- C14H28CoN2O12 [P-1]: r²SCAN+U+rVV10 nearest-neighbour bond length d(H–O) 0.98 Å, nearest-neighbour bond length d(H–C) 1.08 Å, nearest-neighbour bond length d(C–O) 1.26 Å, nearest-neighbour bond length d(N–C) 1.33 Å, nearest-neighbour C–C distance 1.38 Å, nearest-neighbour bond length d(Co–O) 2.08 Å